Calculated properties

[harmonic transition-state theory on rev-vdW-DF2] decomposition of Si3H8* to SiH3SiH2* + SiH3* on CO-covered Ni/Si-terminated NiSi(111) at 8.6 CO/nm², periodic surface cell of 1.16 square nanometres (remark: this method missed its lab check on clean surfaces' barriers; the surface itself rearranges; the layer rearranges into a higher form than its reference, and a lower one may exist; the barrier may be too high, as the path starts above the reactants' lowest state): log10 of the backward rate constant in site⁻¹ s⁻¹ at 300 °C and unit coverages = -14.8